The band of the Hf-O stretch of O bonded to Hf and Si (mixed with the Si-O stretch of O bonded to Hf and Si; one mode per cell) at the reacting site after the step Hf-O-H* + SiMe3(NMe2) → Hf-O-SiMe3* + HNMe2 (earlier: HfCl4 binds at O-H and loses Cl as HCl, then H2O replaces the grafted group's Cl with OH, releasing HCl (three times)) on hydroxylated (101) face of α-cristobalite SiO₂ with 4.9 OH nm⁻² present as single silanols (1.6 nm² cell) was studied in rev-vdW-DF2 (remark: not checked against measurements; another conformer than in r2SCAN+rVV10; the product may have lower forms), where its infrared intensity (per cell, field normal to the surface) equals 29 km/mol.